| compound | space group | functional | remark | conduction-band effective mass [m_0] |
|---|---|---|---|---|
| Cu2TaNbO6 (copper tantalum niobium oxide) | C2/m, monoclinic | PBEsol | doubtful | 1.68 |
| Ba4SSe3 | R-3m, rhombohedral | r2SCAN | - | 0.43 |